First-principles data

| Crystal | Space group | Case | Method | Remark | Result |
|---|---|---|---|---|---|
| C16 Al2Cu | - | substitutional Fe impurity at the Cu site (Fe_{Cu}), substituted fraction x = 1/8 | PBEsol | - | electronic DOS in a window of about ±0.4 eV centered on the Fermi energy 0.399 states/eV per atom |
| PdNiSi2 | P21/m | Ga substituting for Si (8-fold site), 12.5% Ga | PBE | - | electronic DOS in a window of about ±0.4 eV centered on the Fermi energy 0.301 states/eV per atom |
| AuZnGa | P31m | substitutional In impurity at the Au site (In_{Au}) (next to 6 Ga and 3 Zn), substituted fraction x = 1/9 | r2SCAN+SOC | - | electronic DOS in a window of about ±0.4 eV centered on the Fermi energy 0.294 states/eV per atom |
| R8 Ge | - | - | vdW-DF-C09 | - | electronic DOS in a window of about ±0.4 eV centered on the Fermi energy 0.128 states/eV per atom |
| spinel Ni3S4 | - | neutral vacant Ni site (Va_{Ni}) (6-fold site), 28-atom simulation cell | optB86b-vdW | - | electronic DOS in a window of about ±0.4 eV centered on the Fermi energy 0.588 states/eV per atom |
| 6R-CaSi2 | R-3m | - | PBEsol | - | electronic DOS in a window of about ±0.4 eV centered on the Fermi energy 0.187 states/eV per atom |
| FeCoB2 | P21/m | substitutional Mn impurity at the Fe site (Mn_{Fe}), doped with 12.5% manganese | PBEsol | - | electronic DOS in a window of about ±0.4 eV centered on the Fermi energy 0.692 states/eV per atom; DOS spin polarization near EF -48.53 %; net μ_spin per cell 8.964 μ_B; largest single-site spin moment (m_max) 1.573 μ_B |
| A15 Nb3Au | - | substitutional Cu impurity at the Au site (Cu_{Au}), substituted fraction x = 1/8 | AM05 | - | electronic DOS in a window of about ±0.4 eV centered on the Fermi energy 1.154 states/eV per atom |
| Si2CGe | P-4m2 | - | r2SCAN+D3(BJ) | - | electronic DOS in a window of about ±0.4 eV centered on the Fermi energy 0.131 states/eV per atom |
| Sn3CuO4 | P4mm | - | LDA | - | electronic DOS in a window of about ±0.4 eV centered on the Fermi energy 0.204 states/eV per atom |
| Ta2Mo2CN3 | P3m1 | neutral vacant Mo site (Va_{Mo}) (site 2 of 2), 32-atom simulation cell | LDA | - | electronic DOS in a window of about ±0.4 eV centered on the Fermi energy 0.390 states/eV per atom |
| TaNbVN3 | P3m1 | C substituting for N (next to 3 Ta and 3 V), 1 in 12 | LDA | doubtful | electronic DOS in a window of about ±0.4 eV centered on the Fermi energy 0.236 states/eV per atom |
| ordered Hf0.25Ti1.75N | Amm2 | neutral vacant Ti site (Va_{Ti}) (site 3 of 4), 24-atom simulation cell | r²SCAN | - | electronic DOS in a window of about ±0.4 eV centered on the Fermi energy 0.549 states/eV per atom |
| PdAu | Pm-3m | - | WC | doubtful | electronic DOS in a window of about ±0.4 eV centered on the Fermi energy 0.641 states/eV per atom |
| ordered Hf0.5Zr0.5N | Pmma | substitutional Pb impurity at the Hf site (Pb_{Hf}), doped with 12.5% lead | r²SCAN | - | electronic DOS in a window of about ±0.4 eV centered on the Fermi energy 0.242 states/eV per atom |
| NbSe2 | P63/mmc | neutral H interstitial, 24-atom cell | GFN1-xTB (tight binding) | - | electronic DOS in a window of about ±0.4 eV centered on the Fermi energy 0.868 states/eV per atom |
| CaCu2Si2 | I4/mmm | substitutional Ge impurity at the Si site (Ge_{Si}), doped with 25% germanium | PBE | - | electronic DOS in a window of about ±0.4 eV centered on the Fermi energy 0.321 states/eV per atom |
| ordered Ta0.5Nb0.5C | P-3m1 | substitutional Sb impurity at the Nb site (Sb_{Nb}), doped with 25% antimony | r²SCAN | - | electronic DOS in a window of about ±0.4 eV centered on the Fermi energy 0.344 states/eV per atom |
| ordered Hf0.25Zr0.5Ti0.25N | Cmmm | - | PBEsol | - | electronic DOS in a window of about ±0.4 eV centered on the Fermi energy 0.385 states/eV per atom |
| PtNi3Si4 | R3 | - | PBEsol | - | electronic DOS in a window of about ±0.4 eV centered on the Fermi energy 0.401 states/eV per atom |
| ordered Hf0.5Ti0.5Si | P21/m | - | PBEsol | doubtful: the average over energy may be far from the value at the Fermi level itself, and can even change the other way | electronic DOS in a window of about ±0.4 eV centered on the Fermi energy 0.369 states/eV per atom |
| Mn3Co3AsSbP | P-6 | - | LDA | - | electronic DOS in a window of about ±0.4 eV centered on the Fermi energy 0.818 states/eV per atom; DOS spin polarization near EF -39.77 %; largest single-site spin moment (m_max) 2.781 μ_B |
| Nb2MoN3 | P-6m2 | substitutional Ta impurity at the Nb site (Ta_{Nb}), substituted fraction x = 1/8 | PBE | - | electronic DOS in a window of about ±0.4 eV centered on the Fermi energy 0.312 states/eV per atom |
| RuNi2AgAl4 | R-3m | - | PBE+D2 | - | electronic DOS in a window of about ±0.4 eV centered on the Fermi energy 0.303 states/eV per atom |
| MoRe3S4Te4 | R3m | substitutional Bi impurity at the Mo site (Bi_{Mo}), substituted fraction x = 1/4 | r2SCAN+D3(BJ) | - | electronic DOS in a window of about ±0.4 eV centered on the Fermi energy 0.283 states/eV per atom |
| LiOsO3 | R-3c | Re substituting for Os, 1 in 8 | LDA | - | electronic DOS in a window of about ±0.4 eV centered on the Fermi energy 0.554 states/eV per atom |
| LuLaPt2Bi2 | R3m | neutral Bi vacancy (10-fold site), 24-atom cell | PBE | - | electronic DOS in a window of about ±0.4 eV centered on the Fermi energy 0.240 states/eV per atom |
| ordered Hf0.25Ti0.75S2 | P-3m1 | - | rev-vdW-DF2 | - | electronic DOS in a window of about ±0.4 eV centered on the Fermi energy 0.168 states/eV per atom; ΔH_mix relative to HfS2 (P-3m1) and TiS2 (P-3m1) 10.42 meV/atom |
| Ti2AlC MAX phase | - | substitutional Si impurity at the Al site (Si_{Al}), substituted fraction x = 1/8 | PBEsol | - | electronic DOS in a window of about ±0.4 eV centered on the Fermi energy 0.391 states/eV per atom |
| Si5C3Sn2 | Cm | - | AM05 | - | electronic DOS in a window of about ±0.4 eV centered on the Fermi energy 0.197 states/eV per atom |
| VMn3O8 | R-3m | - | PBE+D3(BJ) | - | electronic DOS in a window of about ±0.4 eV centered on the Fermi energy 0.311 states/eV per atom; DOS spin polarization near EF 32.82 %; largest single-site spin moment (m_max) 2.886 μ_B |
| Ag3Cu3Sn2 | Pmm2 | - | revPBE | - | electronic DOS in a window of about ±0.4 eV centered on the Fermi energy 0.277 states/eV per atom |